First-principles data

| formula | symmetry | system | method | remark | result |
|---|---|---|---|---|---|
| amorphous SiO2 with 4.1 OH per nm² | - | Mo(CO)6 adsorbed on a full inhibitor layer of butyltrihydroxysilane (bound by Si(nBu)(OH)3 + H* → SiC4H11O2* + H2O; 2.8 per nm²), less one molecule per cell,, 1.45 nm² cell | transition-state theory on rev-vdW-DF2//r2SCAN+rVV10 | not checked against measurements; one patch of a glass that a learned potential made; the slab has a lower form; with estimated vibrations | Arrhenius activation energy of molecular desorption (250 °C) 0.54 eV; log10 of the rate constant of molecular desorption in s⁻¹ (150 °C) 9.9; log10 of the rate constant of molecular desorption in s⁻¹ (250 °C) 11.2; log10 of the rate constant of molecular desorption in s⁻¹ (350 °C) 12.0 |
| clean anatase TiO2(101) surface | - | surface Ti atom (bonded to 5 O; 0.9 Å below the surface's top heavy atom; one of 6 alike) | r2SCAN ΔSCF on r2SCAN+rVV10 geometries | its calibration, in a metal, may not carry over; less sure for a transition metal in a compound | core-level Ti 2p3/2 binding energy (from the vacuum level, calibrated to one measured line) 463.26 eV |
| non-crystalline InGaZnO4 formed by cooling at 3 kelvin per picosecond | - | O atom (bonded to 1 In, 1 Ga and 1 Zn; 3.63 Å from the defect) at interstitial H (charge -1; as a hydroxyl; nearest metals Ga at 2.5 Å, Zn at 2.5 Å, In at 2.6 Å, In at 2.6 Å and Zn at 3.3 Å) | r2SCAN | not checked against measurements; a learned potential made the glass; it may ionize in a larger cell; metals trap two of the electrons, and in HSE06 such forms are almost never as stable as charge +1; without the cell's charged background, about 0.2 eV higher per unit of positive charge; with the core hole its sign may differ | initial-state O 1s binding-energy shift (relative to its element's mean in the defect-free film) -0.36 eV; initial-state O 1s binding-energy shift (relative to the same atom without the defect) -0.03 eV |
| ZrCp(NMe2)3 adsorbed on bare Si(100), with buckled dimers (p(2×2)) | - | molecularly adsorbed at 0.85 per nm² | ωB97M-V//r2SCAN+rVV10 | the same calculation in r2SCAN+rVV10 missed its lab check; partly dissociated, with a bond stretched by over 18% | adsorption energy (negative if bound) -4.00 eV |
| amorphous 3:1:2 indium-gallium-zinc oxide | - | Zn atom (bonded to 4 O; 3.31 Å from the defect) at interstitial H (charge +1; as a hydroxyl; nearest metals Zn at 2.3 Å, Ga at 2.4 Å, Zn at 2.7 Å, In at 2.8 Å and Ga at 2.9 Å) | HSE06 on r2SCAN geometries | such values missed their lab check; a learned potential made the glass; the sign means little, as η is near 1 | quadrupole coupling C_Q of ⁶⁷Zn -22.8 MHz |
| monoclinic HfO2 | - | substitutional Cr on the Hf site, overall spin moment 3 μB when the defect charge is -1, 4 μB when it is -2 | r2SCAN | such energies were too low in their lab check | vertical photoionization energy (electron release from charge -2) 2.55 eV |
| SrTiO3 (perovskite) | - | (001) film clamped to the lattice of SrNbO3, space group Ima2 | r2SCAN+rVV10 | not checked against measurements | mean bond length of Sr 2.752 Å; shortest bond of Sr 2.633 Å; effective coordination number of Sr 10.9; largest displacement of Sr from its ideal site 0.17 Å; mean bond length of Ti 1.930 Å; shortest bond of Ti 1.860 Å |
| the gas-phase reaction SnF3 → SnF2 + F | - | - | ωB97M-V//PBE0-D3(BJ) | - | bond dissociation enthalpy at 298 K 254.4 kJ/mol; Gibbs energy of reaction at 298 K and 1 bar 217 kJ/mol; Gibbs energy of reaction at 500 K and 1 bar 191 kJ/mol; Gibbs energy of reaction at 700 K and 1 bar 166 kJ/mol |
| the gas-phase reaction Ir(MeCp)(chd) → IrH(chd) + cyclo[C(CH2)CHCHCHCH] | - | chd: 1,3-cyclohexadiene | ωB97M(2)//PBE0-D3(BJ) | the same calculation in ωB97M-V missed its lab check on main-group barriers; the saddle lies below the separated products; a bond opens before this saddle, over an unknown barrier | activation enthalpy at 298 K (one step) 215.6 kJ/mol |
| elementary step CH3C(CH2)CH3* + * → CH3C(CH2)CH2* + H* on Ru(0001) | - | - | harmonic transition-state theory on rev-vdW-DF2 | this method missed its lab check on barriers | log10 of the forward rate constant in s⁻¹ (200 °C) 8.5; log10 of the forward rate constant in s⁻¹ (300 °C) 9.3; log10 of the forward rate constant in s⁻¹ (400 °C) 9.9; log10 of the backward rate constant in s⁻¹ (300 °C, per site at unit coverages) 4.1; log10 of the reaction probability per collision from the gas (300 °C) 0.0 |
| antipolar orthorhombic (Pbca) HfO2 co-doped with 12.5 cat.% Gd and 12.5 cat.% Ta | - | stress-free, Hf24Gd4Ta4O64 SQS supercell, one configuration | r2SCAN+rVV10 | - | volume per cation site 33.46 Å³ |
| polar orthorhombic (Pca21) ZrO2 with Mg on 3.12% of the cation sites and compensating vacancies on 1.56% of the O sites | - | clamped to the polar phase's (111) plane at +3% biaxial strain, in its own lowest orientation, one quasi-random Zr31MgO63 cell | HSE06 on r2SCAN+rVV10 geometries | not checked against measurements; the best-oriented polar phase is strongly distorted | calculated band gap (counting any defect levels) 5.22 eV |
| first transition state in the aqueous cleavage of the Si-Si bond of SiH(SiH3)2-SiH3 (a cluster model of silicon) by HF with H3O⁺ | - | 3 further explicit waters, etchant at 1 mol/L, its parts already together, associative path; at this point: Si-F forms and 4 H transfers | B3LYP-D4/C-PCM | - | Si-Si distance (bond to the leaving group) 2.345 Å; magnitude of the imaginary frequency 89 cm-1; Si-F distance (forming bond) 2.043 Å; angle between the forming bond and the bond to the leaving group 82 degrees |
| 2H-AlN | - | substitutional Hg on the Al site, overall spin moment 1 μB when the defect charge is 0, 0 μB when it is -1 | HSE06 | - | mass-weighted displacement ΔQ between the charge states (0/-1) 2.10 amu^½ Å; largest displacement of an atom between the charge states (0/-1) 0.13 Å |
| fluorine at the Σ7 (321)[-111] symmetric tilt grain boundary in body-centered cubic molybdenum | - | solute concentration at the boundary of 1 atom/0.93 nm² | PBEsol | the same calculation in r2SCAN missed its lab check | segregation energy from a substitutional site in bulk Mo (negative if bound) (most stable site) -2.57 eV |
| Ti-doped polar orthorhombic HfO2 (Pca2₁) with Ti on 6.25% of cation sites | - | uniform switching with polar-spacer interchange, (111) film, ε_biax = -3%, one quasirandom Hf30Ti2O64 cell | r2SCAN+rVV10 | this method missed its lab check; real films switch at far lower fields | intrinsic coercive field from the path's steepest slope (forward) 12.9 MV/cm; intrinsic coercive field from the path's steepest slope (backward) 12.6 MV/cm |
| the aqueous reaction H2O2 + Si(OH)(GeH3)(SiH3)2 → H2O + Si(OH)(GeH3)(SiH3)(OSiH3) | - | undissociated molecules at 1 mol/L in pure water, no explicit solvent | DLPNO-CCSD(T)/CBS//B3LYP-D4 plus ωB97M-V/SMD solvation | checked against only a few measurements | Gibbs energy of reaction at 25 °C -527.3 kJ/mol |
| H2* → 2 H* on I-precovered Ir(111) (6.8 I/nm²) | - | A = 1.03 nm² | rev-vdW-DF2 | this method missed its lab check on clean surfaces' barriers; getting through the layer probably has a higher barrier; no saddle was found on the path; the clean surface's value is doubtful; it binds differently on the clean surface | energy of the proposed path's top less that on the clean surface, both relative to the gas 0.16 eV |
| an adatom of Ag on free-standing monolayer 1T-SnS2 | - | - | rev-vdW-DF2 | - | most stable charge with Fermi level in mid gap 1 e |
| gaseous CoH2F⁻ | - | quartet, anion of: fluorodihydridocobalt | ωB97X-D3(BJ) | a structure keeps a stray imaginary mode | Hirshfeld charge on the Co atom -0.01 e; Hirshfeld charge on each H atom -0.26 e; Hirshfeld charge on the F atom -0.46 e; Hirshfeld spin population on the Co atom 2.76; Hirshfeld spin population on each H atom 0.07; Hirshfeld spin population on the F atom 0.10 |
| an interstitial O2 molecule in amorphous In-Zn oxide (In:Zn = 1:2) | - | at a site beside a void where it rests at charge 0 as a triplet O2 molecule, with O bonded to In at 2.52 Å, In at 2.55 Å, and O bonded to Zn at 2.49 Å | HSE06 (relaxed in HSE06) | a learned potential made the glass; not checked against measurements, and a related check on crystals missed; one site in one model; includes a lasting rearrangement of the glass | transition level below conduction band (0/-2) 0.74 eV; transition level below conduction band (-1/-2) 0.72 eV |
| wurtzite AlN (0001) film sandwiched between short-circuited SrO-terminated SrRuO3(001) electrodes | - | ferroelectric thickness 8 cation layers, mismatch strain applied to the cubic perovskite SrRuO3, abrupt junctions, one domain | r2SCAN+rVV10 | this method missed its lab check; an electrode reconstructed; carriers spilled into the film in r2SCAN+rVV10, so barriers and fields reflect a pinned band edge, not the interface; includes any change in the interface's bonding | change in the electron barrier on polarization switching (pointing away from the electrode minus toward it) 4.97 eV; change in the electron barrier on polarization switching (pointing away from the electrode minus toward it, scaled to a thick film) 6.45 eV; effective screening length 0.211 Å |
| gaseous WEt6 | - | - | PBE0-D3(BJ) | - | shortest W-C distance (centre to ligand) 2.152 Å; longest W-C distance (centre to ligand) 2.204 Å; intrinsic atomic orbital charge on the central W 1.37 e; Bader charge on the central W 2.08 e |
| argutite (GeO2) | - | substitutional Al on the Ge site, -1 charge state, 1 × 10²⁰ defects per cm³, excluding phonon scattering by free carriers | PBEsol (partly with r2SCAN force constants) + T-matrix and Boltzmann transport | the same calculation in r2SCAN missed its lab check on dopants that give free carriers; the defect's scattering is probably a little low | lattice thermal conductivity at 300 K (perpendicular to c) 34.9 W/(m K); lattice thermal conductivity at 300 K (along c) 55.1 W/(m K) |
| isolated system of one neutral tin atom and one neutral thallium atom | - | lowest potential curve found, separated-atom asymptote set to zero | scalar-relativistic CCSD(T) | not checked against measurements | interaction energy (0.9 Å apart) 547.6 eV; interaction energy (1 Å apart) 350.4 eV; interaction energy (1.1 Å apart) 226.0 eV |
| SiH3⁺ + BCl2 + 2e⁻ fragmentation channel of gas-phase B(SiH3)Cl2 under electron impact | - | - | ωB97M-V//ωB97X-D3(BJ) | not checked against measurements | thermochemical threshold energy at 0 K 11.72 eV |
| InGaZnO4 (R3m) with Ta on 6.25% of the Ga sites (7.7×10²⁰ cm⁻³) | - | crystal with Ga and Zn in separate layers, periodic array of neutral dopants, at the undoped r2SCAN lattice, no spin-orbit coupling | r2SCAN | the same calculation in HSE06 missed its lab check | rise of the absorption edge (undoped host with as many electrons in rigid bands) 1.439 eV; optical effective mass (undoped host with as many electrons in rigid bands) 0.498 m_e; unscreened plasma energy (undoped host with as many electrons in rigid bands) 2.06 eV |
| W5Si3 | No. 140 | missing W atom, W(16k) | RPBE + defect scattering theory | not checked against measurements; spin-orbit coupling would change it | residual resistivity in the dilute limit (averaged over directions) 43.3 μΩ cm per at.% |
| H3O⁺-assisted hydrolysis of Ga(OH)2(H2O)–AsH2 (a cluster mimicking GaAs) at the Ga–As bond in water | - | 1 further explicit water, etchant at 1 mol/L, hydrolysis | ωB97M-V/C-PCM//B3LYP-D4 | this method missed its lab check; includes the metal's uptake of water; the metal may hold too few waters; with so few waters the separated reactants lie too high, so the etchant seems too reactive | Gibbs energy of the reactant complex relative to the separated reactants (25 °C) -35.5 kJ/mol; Gibbs energy of the first transition state relative to the separated reactants (H transfer, 25 °C) 51.3 kJ/mol; Gibbs energy of the intermediate relative to the separated reactants (with the bond whole and no new group other than water on the metal, 25 °C) 13.3 kJ/mol; Gibbs energy of the product complex relative to the separated reactants (25 °C) 6.4 kJ/mol |
| Al2Cu | No. 140 | interstitial Br (Br(i)) diffusion, along [001], the fastest diffusion direction, p(HBr) = p(H2) = 1 bar, assuming a dilute solution and no compound formation | RPBE + harmonic transition-state theory on rescaled r2SCAN geometries and vibrations | not checked against measurements; the small cell strains the interstitial, raising its energy; the small cell strains the saddle, raising its energy; the whole cell distorts at a saddle, so it may depend much on the cell's size; one saddle of the network is mostly a move of host atoms, with an assumed prefactor; one hop wasn't confirmed by a DFT saddle, so a barrier may be higher | log10 of the permeability in atoms/(m s) (100 °C) -36.1; log10 of the permeability in atoms/(m s) (400 °C) -12.3; log10 of the permeability in atoms/(m s) (800 °C) -1.1 |
| aqueous Si(CH2SiH3)2(OH)-CH2SiH3 + H2O reaction (Si–C cleavage, cluster model of SiC or SiCO) | - | direct mechanism in pure water, no adduct, 3 extra explicit H2O | ωB97M-V/SMD//B3LYP-D4 | this method missed its lab check; the change with temperature is unreliable | Gibbs energy barrier at 80 °C (largest rise from the reactants or any minimum reached first) 192.1 kJ/mol; log10 of the Eyring rate per bond in s⁻¹ (80 °C, in pure water) -15.5; Gibbs energy barrier at 160 °C (largest rise from the reactants or any minimum reached first) 205.1 kJ/mol; log10 of the Eyring rate per bond in s⁻¹ (160 °C, in pure water) -11.8 |
| diffusion of subsurface O toward the Al-terminated Al3Ta(110) surface | - | 1.4 O/nm², subsurface (≤ 2.15 Å deep) → surface, most stable site of each | r2SCAN+rVV10 + harmonic transition-state theory on rescaled rev-vdW-DF2 geometries and vibrations | not checked against measurements | log10 of the rate constant in s⁻¹ (200 °C) 5.3; log10 of the rate constant in s⁻¹ (300 °C) 6.6; log10 of the rate constant in s⁻¹ (400 °C) 7.6 |